Calculated properties

HfB2 (hafnium diboride) (P6/mmm, no. 191), interstitial Co (Co_i) diffusion by r2SCAN → magnetic moment of the cobalt atom in the minimum-energy configuration 0 Bohr magnetons, relaxation volume in the lowest-energy state 21.2 Å^3, minimum Co-B distance in the ground state 1.92 Å
MoSi2 (I4/mmm), Co migration by the interstitial mechanism by r2SCAN → Co magnetic moment at the saddle point 0.46 Bohr magnetons, relaxation volume ΔV_rel at the transition state 18.9 Å^3, shortest Co-Si interatomic distance at the saddle point 1.96 Å, shortest Co-Mo interatomic distance at the saddle point 2.12 Å
Cu (copper) (Fm-3m, no. 225), substitutional-interstitial Co-H pair (Co on the Cu site), 108-site supercell, pair separation 3.15 Å, 3 common host neighbors, H coordinated by 6 Cu by r2SCAN (remark: a lower filling of the d orbitals may be missing) → atomic magnetic moment of cobalt 1.87 Bohr magnetons, atomic magnetic moment of hydrogen 0.00 Bohr magnetons
Ir (iridium) (Fm-3m, no. 225), Co solute atom at the (111) surface, Co adatom attached to the close-packed B-type step (triangular microfacet) of unreconstructed vicinal (332), terrace width 12.5 Å, one Co per 8.1 Å of step by PBEsol → atomic magnetic moment of cobalt 1.8 Bohr magnetons